According to Meep, on r2SCAN with the gap of HSE06, chalcopyrite LiGaTe₂ has a wire grid's extinction ratio at 365 nm of 17.2 dB and a wire grid's transmittance at 365 nm of 73 %.
At the r2SCAN meta-GGA level, K₂MnCr₂S₆ (Cm) (remark: the magnetic order is undecided) shows a net magnetic moment of 0.8 μB per atom.
According to Boltzmann equation in r2SCAN, with O's mass set to 32, Er₄O₄S₃ (Amm2) (temperature: 300, mass of: O, mass: 32.0) has a share of the lattice thermal conductivity that is tunnelling between modes at 300 K by the Boltzmann equation in r2SCAN, with one element's mass changed of 3.85 %, a share of the heat-carrying phonons' scattering that is by four-phonon collisions at 300 K by the Boltzmann equation in r2SCAN, with one element's mass changed of 4.9 %, a free path beyond which half of the heat is carried at 300 K by the Boltzmann equation in r2SCAN, with one element's mass changed of 27.9 nm, a lattice thermal conductivity along a at 300 K by the Boltzmann equation in r2SCAN, with one element's mass changed of 7.02 W/(m K), a lattice thermal conductivity along b at 300 K by the Boltzmann equation in r2SCAN, with one element's mass changed of 8.51 W/(m K) and a lattice thermal conductivity along c at 300 K by the Boltzmann equation in r2SCAN, with one element's mass changed of 3.25 W/(m K).
At the HSE06 hybrid DFT level, MgHf₄O₉ (C2/m) shows a calculated least direct gap of 5.28 eV and a calculated band gap with spin-orbit coupling of 5.28 eV.
At the r2SCAN meta-GGA level, Fe₅Ga₃ (Cmmm) shows a net magnetic moment of 1.6 μB per atom.
In the lab, SnO2 (P42/mnm) shows a formation enthalpy of -138.8 kcal/mol (rutile). According to r2SCAN+rVV10, rutile SnO₂ (P4₂/mnm) has a formation energy of -2.0 eV per atom.
At the r2SCAN meta-GGA level, YGaTeO₆ (P-31c) shows a shear modulus of 78 GPa and a Young's modulus of 202 GPa.
At the G0W0 from r2SCAN level, CrSbO₄ (Cmmm) (start: r²SCAN) shows a band gap by G0W0 from r2SCAN of 2.67 eV, a least direct gap within one spin by G0W0 from r2SCAN of 2.78 eV, a splitting of the conduction edge between the spins by G0W0 from r2SCAN of 0.00 eV and a splitting of the valence edge between the spins by G0W0 from r2SCAN of 0.00 eV.